Computed values

[DFT-r2SCAN] Al2Ru (I4/mmm), Hf substitutional on Ru, on 1 of 9 sublattice sites: lattice parameter a = 3.162 Å, lattice constant c = 8.526 Å, average distance from the dopant site to its 14 nearest neighbors = 2.863 Å, lattice volume change on a per-atom basis = 3.550 %
[DFT-PBEsol] N3NbTa2 (P-6): density of electronic states g(E) within roughly 0.4 eV on either side of the Fermi level = 0.127 states/eV per atom
[DFT-r2SCAN] Al2Cu2S2SeTe (Pm): V/N = 21.3 A^3/atom
[DFT-r2SCAN] CrNiPt2 (P4/mmm): density of electronic states g(E) within roughly 0.4 eV on either side of the Fermi level = 0.934 states/eV per atom, spin polarization ratio near the Fermi energy = 24.49 %, maximum spin magnetic moment on a single atom = 3.072 μ_B
[DFT-r2SCAN] RaI4 (P-1): formation enthalpy = -1.41 eV atom⁻¹
[DFT-PBEsol] cesium lead triiodide (CsPbI3) (Cmcm), (100) facet, film thickness 9.4 Å: calculated minimum vertical band gap = 2.191 eV
[HISS] (100) GaI5Na4 surface (C2/m), film thickness 13.1 Å: EA = 1.94 eV
[HSE03] (10-10) BiMg5 surface (R32), film thickness 4.8 Å (remark: doubtful): density of electronic states g(E) within roughly 0.2 eV on either side of the Fermi level = 0.312 states/eV per atom
[HISS] Co2Ge2NiPd (P3m1): density of electronic states g(E) within roughly 0.2 eV on either side of the Fermi level = 0.221 states/eV per atom, spin polarization ratio near the Fermi energy = -11.42 %, maximum spin magnetic moment on a single atom = 1.835 μ_B
[DFT-r2SCAN] Mg2SeS (P-4m2): θD^el = 309.2 K
[DFT-PBEsol] NiPt (P3m1), (11-20) surface, 8.0 Å film: γ_surf = 2.39 J m-2
[MACE-MPA-0 (machine-learned potential)] ordered Ta0.375Nb0.625P (Cm), Bi substitutional on P (site 4 of 8), on 1 of 16 sublattice sites: ΔE_sub = 3.66 eV
[DFT-HSE06] Br3Ca3P (Pm-3m): isotropic shear modulus μ (Hill approximation) = 25.59 GPa, Young's modulus (Voigt–Reuss–Hill average) = 62.88 GPa, elastic stiffness c11 = 88.73 GPa, elastic stiffness c12 = 13.57 GPa, elastic stiffness c44 = 19.69 GPa, Poisson's ratio νH in the Hill approximation = 0.229
[HSE03] Li2PbGeS3Se (Cm), (010) surface, 13.8 Å film: calculated energy band gap = 2.60 eV
[DFT (LDA)] InN7Sc6 (I4/mmm), C substitutional on N (site 3 of 4), dopant: C, 7.14%: calculated E_LUMO − E_HOMO = 0.000 eV
[DFT-PBEsol] Cd6HgS5Se2 (R3m), neutral S vacancy (site 2 of 5), 42 atoms per supercell, pure elements as reference: defect formation enthalpy ΔHf = 2.79 eV
[DFT-r2SCAN] (100) CuOPU surface (P4/nmm), film thickness 3.7 Å (remark: doubtful: it includes the strain energy of another functional's geometry): γ_surf = 1.17 J m-2
[DFT-HSE06] La2Pt3AgGe4 (P-4m2): density of electronic states g(E) within roughly 0.4 eV on either side of the Fermi level = 0.358 states/eV per atom
[DFT-r2SCAN] (0001) Co2CuNi3 surface (P-3m1), film thickness 6.1 Å: γ_surf = 1.87 J m-2
[DFT-HSE06] Al27Cu2Ni16 (C2/m), dopants on nearby sites: density of electronic states g(E) within roughly 0.4 eV on either side of the Fermi level = 0.200 states/eV per atom
[DFT-PBEsol] Mg2SSe2Zn (Cmc21), Sb substitutional on Se, on 1 of 16 sublattice sites: calculated largest eigenvalue gap in the neighborhood of the Fermi level = 1.395 eV, calculated E_LUMO − E_HOMO = 0.337 eV
[HSE06+D3] PtS2Se2Sn (C2/m), isolated sheet, number of layers: 1: mean NN distance = 2.451 Å, thickness d from the bottommost to the topmost atom = 2.897 Å, lattice parameter a = 3.661 Å, cell parameter along the b axis = 6.322 Å
[DFT-r2SCAN] Cu2GeHf2Sb2Si (P-4m2): lattice parameter a = 3.798 Å, lattice constant c = 10.15 Å, mass per unit volume = 9.393 g/cc, mean NN distance = 2.703 Å, Sb–neighbour distance averaged over the 8 closest atoms = 2.784 Å
[BEEF-vdW] (100) F2RuY2 surface (I4/mmm), film thickness 3.5 Å: density of electronic states g(E) within roughly 0.2 eV on either side of the Fermi level = 0.272 states/eV per atom
[DFT-HSE06] (11-20) Cu5Ni surface (P-3m1), film thickness 5.0 Å: net spin moment = 0.17 μ_B/atom
[DFT-PBEsol] InRu3Ta2 (P4/mmm), neutral Ta vacancy, 24 atoms per supercell, pure elements as reference: defect formation enthalpy ΔHf = 2.06 eV
[MS1] A15 InNb3, W substitutional on In, on 1 of 8 sublattice sites (remark: doubtful: it includes the strain energy of another functional's geometry): ΔE_sub = -0.40 eV
[DFT-PBEsol] (10-10) Hf2Mo3N6Zr surface (P-62m), film thickness 13.2 Å: vacuum work function = 4.11 eV
[mBEEF] La2O6PbSn (R3), neutral La vacancy (site 2 of 2), 40 atoms per supercell, pure elements as reference (remark: doubtful: it includes the strain energy of another functional's geometry): defect formation enthalpy ΔHf = 9.99 eV
[N12] CN, (010)-oriented film, thickness ≈ 11 Å: calculated energy band gap = 0.00 eV
[DFT-HSE06] Fe3Si4 (C2/m): calculated energy band gap = 0.00 eV
[HISS] (010) Ge2NiPd surface (P21/m), film thickness 7.0 Å: vacuum work function = 4.59 eV